Computed values

Within r2SCAN+rVV10, CsIr3Ge5 [P6/mmm] is found to have a ΔE$_{f}$ of -0.01 eV per atom.

Within r2SCAN+rVV10, Sn$_{2}$P$_{2}$Se$_{6}$ [No. 14] is found to have a ΔE$_{f}$ of -0.29 eV per atom.